| Compound | System | Method | Remark | Solution energy (taking up monoclinic HfO2 and giving off monoclinic ZrO2) [eV per Hf] | Doping-induced change in the vacuum level difference (dopant-side surface minus opposite surface) [eV] |
|---|---|---|---|---|---|
| unsupported (-111) nanosheet comprising 6 cationic layers of m-ZrO<sub>2</sub> (P21/c) | bare, doped with 1 Hf for Zr per 44 Å² cell, dopants in the outermost cation layer | r2SCAN+rVV10 | not checked against measurements | 0.083 | 0.05 |